Crystal & Space group & Case & Theory & Remark & ω$_{max}$(Γ) [cm⁻¹] \\
\hline
ZnCdHg$_{2}$SeTe$_{3}$ & Pmm2 & - & DFT-HSE06 & without LO-TO splitting & 175 \\
Sc$_{4}$Se$_{3}$STe$_{2}$ & C2 & - & DFT-PBEsol & without LO-TO splitting & 291 \\
Sr$_{2}$FeCuO$_{6}$ & R$\bar{3}$ & lattice parameters set to Sr$_{2}$FeAuO$_{6}$ values & MACE-MPA-0 (machine-learned potential) & without LO-TO splitting & 392 \\
Sc$_{4}$Al$_{3}$N$_{7}$ & R3m & - & PET-OMat-S (machine-learned potential) & without LO-TO splitting & 709 \\
Ag$_{4}$NiAu & P4/mmm & - & HISS & without LO-TO splitting & 207 \\
IrNiCuAl & F$\bar{4}$3m & - & HISS & without LO-TO splitting & 325 \\
MoSi2-type Au$_{2}$Al & - & [110] axis strained uniaxially by +1.6% & DFT-PBEsol & without LO-TO splitting & 209 \\
CdZn$_{2}$Se$_{3}$ & P3m1 & external pressure of 1.5 GPa & Stillinger-Weber (force field) & without LO-TO splitting & 333 \\